| Crystal | Space group | Functional | Electronic permittivity by r2SCAN |
|---|---|---|---|
| wurtzite-derived Mg2SbN3 | - | r2SCAN meta-GGA | 4.99 |
| calcite-type GaBO3 | R-3c | r2SCAN meta-GGA | 3.45 |